reaction Mo(C6H6)2* → Mo(cyclo[CCHCHCHCHCH])(C6H6)* + H* on Mo(110) precovered with 9.1 NH per nm², cell cross-section 1.75 nm^2 by harmonic transition-state theory on rev-vdW-DF2 (remark: this method missed its lab check on clean surfaces' barriers; the layer rearranges into a higher form than its reference, and a lower one may exist; the barrier may be too high, as the path starts above the reactants' lowest state; may be too fast, as any rise to the separated fragments isn't counted) -> log10(k_f/s⁻¹) at 200 °C 6.7, log10(k_f/s⁻¹) at 300 °C 7.8, log10(k_f/s⁻¹) at 400 °C 8.5
loss of H from the side group of cyclo[C(CH(CH2)2)CCHC(CH3)(O)CCH]* to the surface, giving cyclo[C(CH(CH)(CH2))CCHC(CH3)(O)CCH]* + H*, on Ru(10-15) by harmonic transition-state theory on r2SCAN+rVV10//rev-vdW-DF2 (remark: the same calculation in rev-vdW-DF2 missed its lab check on barriers) -> log10(k_f/s⁻¹) at 200 °C 8.4, log10(k_f/s⁻¹) at 300 °C 9.2, log10(k_f/s⁻¹) at 400 °C 9.8, log10 k_b (s⁻¹ per site, unit coverages) at 300 °C 4.7